Computed values

When ordered Ta$_{0.5}$Nb$_{0.5}$P (space group No. 9) is calculated with PBE (remark: doubtful: it includes the strain energy of another functional's geometry), the formation energy is -1.00 eV per atom.
We ran PBE+U on EuHg$_2$P$_4$ (space group No. 70) and found that its formation energy is -0.15 eV per atom.
We ran PET-OMat-S (machine-learned potential) on Pb$_2$ZnSeTe$_2$ (space group No. 164) and found that its formation energy is -0.37 eV per atom.
We ran rev-vdW-DF2 on CrNbSe$_4$ (space group No. 187) (remark: doubtful) and found that its formation energy is -0.65 eV per atom.
We ran PET-MAD-S 1.6 (machine-learned potential) on ordered AlAs$_{0.5}$Sb$_{0.5}$ (space group No. 156) and found that its formation energy is -0.39 eV per atom.
When YInGaN$_3$ (space group No. 44) is calculated with PET-MAD-S 1.6 (machine-learned potential), the formation energy is -0.64 eV per atom.
We ran rSCAN on ordered Nb$_{0.5}$Ta$_{0.5}$MoSi$_2$ (space group No. 47) (remark: doubtful: it includes the strain energy of another functional's geometry) and found that its formation energy is -0.12 eV per atom.
We ran r2SCAN on potassium hexaiodotellurate(IV) (space group No. 225) and found that its formation energy is -0.99 eV per atom.
We ran PBE on ordered Hf$_{0.25}$Zr$_{0.75}$Se$_2$ (space group No. 21) and found that its formation energy is -1.21 eV per atom.
When Ag$_6$InSn (space group No. 123) is calculated with LDA, the formation energy is -0.04 eV per atom.
We ran r2SCAN on CsCl-type LaHg (space group Pm-3m) and found that its formation energy is -0.58 eV per atom.
We ran rVV10 on ordered CdS$_{0.75}$Se$_{0.25}$ (space group No. 6) (remark: doubtful: it includes the strain energy of another functional's geometry) and found that its formation energy is -0.68 eV per atom.